compound & space group & theory & Rb quadrupolar coupling constant CQ (absolute value) [MHz] & frequency of the uppermost Rb NQR line [MHz] & Vzz at the Ta nucleus [×10²¹ V/m²] & η of the EFG at Ta & Ta quadrupolar coupling constant CQ (absolute value) [MHz] & frequency of the uppermost Ta NQR line [MHz] \\
\hline
Cs2RbTaPo4 & I-42m & r2SCAN+rVV10 & 16.5 & 8.25 & 0.53 & 0.00 & 40.3 & 8.63 \\